According to PBEsol, Hf3 O8 Zr1 (space group No. 25) (at 2 GPa) has a min. optical phonon freq. at Γ (imag. as negative) of 82.32 1/cm.
At the PBE level, cubic LaFeO<sub>3</sub> (at 4 GPa) (remark: doubtful) shows a largest on-site spin moment of 2.412 Bohr magnetons. Experiment gives LaFeO3 (orthorhombic perovskite, Pnma) at ambient pressure an ordered moment of 4.4 μB (for Fe, neutron diffraction).
According to PBEsol, Fe5Pt3Ni2 (space group P4/mmm) (+1.5% uniaxial strain along [100]) has a DOS near E<sub>F</sub> (about ±0.2 eV) of 0.736 states/eV per atom, a spin polarization near the Fermi level of -49.62 %, a largest on-site spin moment of 2.788 Bohr magnetons, an E<sub>strained</sub> − E<sub>unstrained</sub> of 2.378 meV/atom and a uniaxial stress (tension positive) of 4.179 GPa.
According to PBEsol, Br3 Cl3 Cs2 Pb2 (space group No. 99) has a volume per atom of 38.3 Å^3/atom.
At the RPBE level, Ag3 Na3 Se4 Tl2 (space group No. 8) (on the lattice of K2Na3Ag3Se4) (remark: doubtful) shows a direction-averaged hole mass m<sub>h</sub> (harmonic mean) of 1.009 m_e.
At the PBEsol level, Cd2Re2O7 (space group Fd-3m) shows an E<sub>form</sub> of -1.37 eV atom⁻¹.
According to PBE, Ag2ScAlO4 (space group P-3m1) has an ε(0) of 12.1.
At the HSE06 level, a two-dimensional (2D) nanosheet of Cr1 Ge1 Te3 shows a computed band gap of 1.05 eV.
At the PET-OMAD-S (machine-learned potential) level, Cr3Ir (space group Pm-3n) (+1.6% uniaxial strain along [110], other dimensions held) shows an E<sub>strained</sub> − E<sub>unstrained</sub> of 3.598 meV/atom and a uniaxial stress (tension positive) of 5.869 GPa.
According to PET-MAD-S 1.6 (machine-learned potential), F4 Ga1 Na1 (space group No. 166) (remark: doubtful: the cell is unstable against strain in DFT) has an elastic stiffness c11 of 85.61 GPa, an elastic stiffness c12 of 120.4 GPa, an elastic stiffness c13 of 53.08 GPa, an elastic stiffness c33 of 103.9 GPa and an elastic stiffness c44 of 47.31 GPa.
According to PBE, B1 MgTe has a bulk modulus K of 46 GPa.
According to LDA, Ag2 Cu1 Sn1 (space group No. 156) (at 2.5 GPa) (remark: doubtful) has an average Fermi velocity of 9.321 10⁵ m/s.
According to SevenNet-0 (machine-learned potential), C4 Ge3 Si1 (space group No. 215) (-1% uniaxial strain along [001]) has a volume per atom of 11.7 Å^3/atom.
At the PBE level, As1 Br1 Hg1 Ni1 (space group No. 156) shows a computed band gap of 0.00 eV.
According to PBE, NaLaHf2O6 (space group P4/mmm) (at 6 GPa) has a computed min. direct gap of 3.773 eV.
At the r²SCAN level, a two-dimensional (2D) nanosheet of Ca1 Cl2 (-1.2% biaxial strain in its plane) shows an ionization potential of 8.64 eV.
According to PBEsol, As1 La2 N1 (space group No. 156) has a volume per atom of 28.3 Å^3/atom.
According to r²SCAN, Fe1 K3 O7 Si2 (space group No. 194) has a largest on-site spin moment of 4.220 Bohr magnetons.
At the revTPSS level, Zn4Hg2SeSTe4 (space group C2) shows an effective mass of electrons of 0.05 m_e.
At the PBE level, Al1 Bi2 O6 Sc1 (space group No. 123) shows an effective mass of electrons of 0.17 m_e.
According to PBE+U, Mn3SiO5 (space group C2/m) has a lattice parameter a of 9.463 angstrom, a unit-cell edge length b of 9.427 angstrom, a unit-cell edge length c of 4.825 angstrom and a conventional unit cell angle β of 90.00 deg.
At the PBEsol level, Li1 Nb1 O3 (space group No. 99) (remark: doubtful: the cells may differ in a second way, such as a distortion that only some of them made, so their differences needn't come from the stated change) shows a mass density of 3.954 g/cm³, a nearest-neighbor distance averaged over all atoms of 1.924 angstrom, a lattice parameter a of 3.898 angstrom, a unit-cell edge length c of 4.086 angstrom and an average Li-site bond length (12 nearest neighbors) of 2.685 angstrom. Experiment gives Li1 Nb1 O3 (trigonal 3m, R3c) a density of 4.64 g/cm³ (single crystal).
At the PBEsol level, C2 Ge2 Si3 Sn1 (space group No. 8) (+2% uniaxial strain along [001], other dimensions held) shows a computed band gap of 0.00 eV.
At the PW91 level, Al4 As2 Ga3 P5 (space group No. 160) shows an E<sub>form</sub> of -0.55 eV atom⁻¹.
According to PET-OMat-S (machine-learned potential), Cu1 Fe1 Se1 Te1 (space group No. 160) has a bulk modulus K of 65 GPa.
According to LDA, B1 In1 N2 (space group No. 8) has a volume per atom of 13.0 Å^3/atom.
At the MACE-MPA-0 (machine-learned potential) level, cubic perovskite NiAgF<sub>3</sub> shows an aggregate compressional wave velocity V<sub>P</sub> of 5.155 km/s, a polycrystalline transverse sound velocity of 2.694 km/s and a Debye temperature from elastic constants of 382.8 K.
At the MACE-MPA-0 (machine-learned potential) level, Cd1 O4 Zn3 (space group No. 121) shows an isotropic shear modulus μ (Hill approximation) of 33.27 GPa, a Hill Young's modulus E<sub>H</sub> of 91.15 GPa, an elastic stiffness c11 of 140.0 GPa, an elastic stiffness c12 of 106.3 GPa, an elastic stiffness c13 of 105.6 GPa and an elastic stiffness c33 of 136.7 GPa.
According to PET-MAD-S 1.6 (machine-learned potential), GeSiCSn (space group Cm) (at 20 GPa) has a volume per atom of 14.6 Å^3/atom.
At the r²SCAN level, Ge1 Si7 (space group No. 146) (+1.6% biaxial strain in the (0001) plane) (remark: doubtful) shows a DOS near E<sub>F</sub> (about ±0.2 eV) of 0.051 states/eV per atom.
At the PBE level, Na2 Ni1 O2 (space group No. 36) shows a min. optical phonon freq. at Γ (imag. as negative) of 27.72 1/cm.
According to vdW-DF-C09, MnHg2Ge2 (space group Fmmm) (remark: not the ground state) has a volume per atom of 19.2 Å^3/atom.